{"formula": "the reaction CC(O)CCHO* + O* → CC(O)CCO* + OH* on Ir(100)", "xc": "harmonic transition-state theory on RPBE//rev-vdW-DF2", "remark": "a much lower path may exist", "log10 of the forward rate coefficient in s⁻¹ per surface site at 200 °C, for unit coverages of the reactants": 2.5, "log10 of the forward rate coefficient in s⁻¹ per surface site at 300 °C, for unit coverages of the reactants": 4.5, "log10 of the forward rate coefficient in s⁻¹ per surface site at 400 °C, for unit coverages of the reactants": 5.9, "log10 of the reverse rate coefficient in s⁻¹ per surface site at 300 °C, for unit coverages of the reacting species": 1.9}